{"compound": "O-O dimer formed by self-trapped holes (peroxide, defect charge +2) in an amorphous oxide with cation ratio In:Ga:Zn = 1:2:1", "system": "sites at the valence band top, averaged", "method": "DD-PBE0", "remark": "a learned potential made the glass; not checked against measurements, and a related check on crystals missed", "(2+/0) charge transition level below the CBM [eV]": 2.28, "(2+/0) charge transition level above the VBM [eV]": 1.51}